{"formula": "tetragonal NbCo2Cu", "sg": "#123", "case": "on the lattice of NbRh2Cu", "xc": "r2SCAN meta-GGA", "mean NN distance [Å]": 2.664, "mean Co-site bond distance (CN = 12) [Å]": 2.714}
{"formula": "monoclinic Rb2WO2F4", "sg": "#12", "case": "on the lattice of K2WO2F4", "xc": "r2SCAN meta-GGA", "mean NN distance [Å]": 2.086, "mean Rb-site bond distance (CN = 12) [Å]": 2.938}
{"formula": "cubic NaAg3ZrSe4", "sg": "#215", "case": "+2% biaxial strain in the (111) plane, other dimensions held", "xc": "r2SCAN meta-GGA", "mean NN distance [Å]": 2.656, "shortest center-to-vertex distance in the Se coordination polyhedron [Å]": 2.562, "longest Se–X distance (X = first-shell neighbor) [Å]": 2.981}
{"formula": "orthorhombic Pd3Zn", "sg": "#47", "case": "on the lattice of Rh3Zn", "xc": "r2SCAN meta-GGA", "mean NN distance [Å]": 2.628, "mean Pd-site bond distance (CN = 12) [Å]": 2.687}
{"formula": "tetragonal Ta2Se", "sg": "#129", "case": "-2.4% uniaxial strain along [110], other dimensions held", "xc": "r2SCAN+D3(BJ)", "mean NN distance [Å]": 2.676, "shortest center-to-vertex distance in the Ta coordination polyhedron [Å]": 2.621, "longest Ta–X distance (X = first-shell neighbor) [Å]": 3.323}
{"formula": "tetragonal LaAgSi", "sg": "#109", "case": "on the lattice of LaZnSi", "xc": "r2SCAN meta-GGA", "mean NN distance [Å]": 2.713, "mean Ag-site bond distance (CN = 3) [Å]": 2.461}
{"formula": "tetragonal FeCo2PdN", "sg": "#123", "case": "+3.38% shear strain between [110] and [001]", "xc": "r2SCAN meta-GGA", "mean NN distance [Å]": 2.052, "shortest center-to-vertex distance in the N coordination polyhedron [Å]": 1.884, "longest N–X distance (X = first-shell neighbor) [Å]": 1.944}
{"formula": "orthorhombic Sc2Ni2Si", "sg": "#71", "case": "-2.25% biaxial strain in the (001) plane, other dimensions held", "xc": "r2SCAN meta-GGA", "mean NN distance [Å]": 2.447, "shortest center-to-vertex distance in the Ni coordination polyhedron [Å]": 2.289, "longest Ni–X distance (X = first-shell neighbor) [Å]": 2.729}
{"formula": "tetragonal ZrNbN2", "sg": "#123", "case": "+2.25% shear strain between [110] and [001]", "xc": "r2SCAN meta-GGA", "mean NN distance [Å]": 2.248, "shortest center-to-vertex distance in the N coordination polyhedron [Å]": 2.248, "longest N–X distance (X = first-shell neighbor) [Å]": 2.252}
{"formula": "rhombohedral MgBi2Te4", "sg": "#166", "case": "+2.4% shear strain between [0001] and [1-100]", "xc": "r2SCAN+D3(BJ)", "mean NN distance [Å]": 2.989, "shortest center-to-vertex distance in the Bi coordination polyhedron [Å]": 3.024, "longest Bi–X distance (X = first-shell neighbor) [Å]": 3.276}
{"formula": "Sc3InGa2N6", "sg": "Pmmm", "case": "on the lattice of Sc3InAl2N6", "xc": "HSE06 hybrid DFT", "mean NN distance [Å]": 2.155, "mean Ga-site bond distance (CN = 6) [Å]": 2.161}
{"formula": "orthorhombic Ag3VS2Se2", "sg": "#35", "case": "on the lattice of Na3VS2Se2", "xc": "r2SCAN meta-GGA", "mean NN distance [Å]": 2.445, "mean Ag-site bond distance (CN = 4) [Å]": 2.846}
{"formula": "tetragonal Sr2SeH2", "sg": "#139", "case": "+6.75% shear strain between [110] and [001]", "xc": "r2SCAN meta-GGA", "mean NN distance [Å]": 2.583, "shortest center-to-vertex distance in the Se coordination polyhedron [Å]": 3.168, "longest Se–X distance (X = first-shell neighbor) [Å]": 3.482}
{"formula": "monoclinic BaAu2SiTe3Se", "sg": "#8", "case": "on the lattice of BaAg2SiTe3Se", "xc": "DFT (PBEsol)", "mean NN distance [Å]": 2.605, "mean Au-site bond distance (CN = 4) [Å]": 2.815}
{"formula": "W2RuCu", "sg": "Cmmm", "case": "on the lattice of W2RuPt", "xc": "r2SCAN meta-GGA", "mean NN distance [Å]": 2.757, "mean Cu-site bond distance (CN = 12) [Å]": 2.766}
{"formula": "tetragonal Ru3RhSn8", "sg": "#89", "case": "+2% biaxial strain in the (100) plane, other dimensions held", "xc": "DFT (PBEsol)", "mean NN distance [Å]": 2.799, "shortest center-to-vertex distance in the Sn coordination polyhedron [Å]": 2.788, "longest Sn–X distance (X = first-shell neighbor) [Å]": 3.627}
{"formula": "Ca4ZnO5", "sg": "I4", "case": "+3.6% shear strain between [001] and [110]", "xc": "HSE06 hybrid DFT", "mean NN distance [Å]": 2.241, "shortest center-to-vertex distance in the Zn coordination polyhedron [Å]": 2.049, "longest Zn–X distance (X = first-shell neighbor) [Å]": 2.279}
{"formula": "tetragonal Hf2Ge", "sg": "#140", "case": "+3% shear strain between [001] and [110]", "xc": "r2SCAN meta-GGA", "mean NN distance [Å]": 2.750, "shortest center-to-vertex distance in the Hf coordination polyhedron [Å]": 2.795, "longest Hf–X distance (X = first-shell neighbor) [Å]": 3.534}
{"formula": "cubic TaCoSn", "sg": "#216", "case": "on the lattice of VCoSn", "xc": "r2SCAN meta-GGA", "mean NN distance [Å]": 2.496, "mean Ta-site bond distance (CN = 4) [Å]": 2.496}
{"formula": "rhombohedral Ga2PbBr6", "sg": "#146", "case": "-4.5% biaxial strain in the (0001) plane, other dimensions held", "xc": "HSE06+D3", "mean NN distance [Å]": 2.459, "shortest center-to-vertex distance in the Pb coordination polyhedron [Å]": 3.056, "longest Pb–X distance (X = first-shell neighbor) [Å]": 3.057}
{"formula": "rhombohedral In4Al3Sb4As3", "sg": "#160", "case": "on the lattice of Ga4Al3Sb4As3", "xc": "r2SCAN meta-GGA", "mean NN distance [Å]": 2.531, "mean In-site bond distance (CN = 4) [Å]": 2.643}
{"formula": "rhombohedral PdPt2As2", "sg": "#166", "case": "on the lattice of PdPt2Sb2", "xc": "r2SCAN meta-GGA", "mean NN distance [Å]": 2.578, "mean As-site bond distance (CN = 6) [Å]": 2.715}
{"formula": "rhombohedral CdLuAsS", "sg": "#160", "case": "on the lattice of CdInAsS", "xc": "HSE06 hybrid DFT", "mean NN distance [Å]": 2.551, "mean Lu-site bond distance (CN = 4) [Å]": 2.622}
{"formula": "rhombohedral Li2HfCl6", "sg": "#148", "case": "-3% uniaxial strain along [11-20], other dimensions held", "xc": "HSE06+D3", "mean NN distance [Å]": 2.449, "shortest center-to-vertex distance in the Cl coordination polyhedron [Å]": 2.431, "longest Cl–X distance (X = first-shell neighbor) [Å]": 2.548}
{"formula": "rhombohedral CdGa4P4Se", "sg": "#160", "case": "+1% uniaxial strain along [0001], other dimensions held", "xc": "r2SCAN meta-GGA", "mean NN distance [Å]": 2.400, "shortest center-to-vertex distance in the P coordination polyhedron [Å]": 2.379, "longest P–X distance (X = first-shell neighbor) [Å]": 2.510}
{"formula": "BaCa4Cd", "sg": "P4/mmm", "case": "+3% biaxial strain in the (001) plane, other dimensions held", "xc": "r2SCAN meta-GGA", "mean NN distance [Å]": 3.718, "shortest center-to-vertex distance in the Cd coordination polyhedron [Å]": 3.408, "longest Cd–X distance (X = first-shell neighbor) [Å]": 3.408}
{"formula": "CdSn4Se4Te", "sg": "Imm2", "case": "on the lattice of CdZn4Se4Te", "xc": "r2SCAN meta-GGA", "mean NN distance [Å]": 2.492, "mean Sn-site bond distance (CN = 4) [Å]": 2.551}
{"formula": "cubic La6In2NO", "sg": "#225", "case": "on the lattice of La6Al2NO", "xc": "DFT (PBEsol)", "mean NN distance [Å]": 2.694, "mean In-site bond distance (CN = 12) [Å]": 3.532}
{"formula": "orthorhombic Pb3GeS4", "sg": "#38", "case": "on the lattice of Pb3SnS4", "xc": "r2SCAN meta-GGA", "mean NN distance [Å]": 2.597, "average distance from the Ge site to its first coordination shell [Å]": 2.326}
{"formula": "trigonal Ge2S2SeTe", "sg": "#156", "case": "on the lattice of Sn2S2SeTe", "xc": "rVV10", "mean NN distance [Å]": 2.718, "mean Ge-site bond distance (CN = 6) [Å]": 2.778}
{"formula": "orthorhombic TiZr2N", "sg": "#71", "case": "on the lattice of HfZr2N", "xc": "r2SCAN meta-GGA", "mean NN distance [Å]": 2.222, "mean Ti-site bond distance (CN = 2) [Å]": 2.193}
{"formula": "monoclinic RbAuICl", "sg": "#8", "case": "on the lattice of KAuICl", "xc": "DFT (PBEsol)", "mean NN distance [Å]": 2.545, "mean Rb-site bond distance (CN = 6) [Å]": 3.348}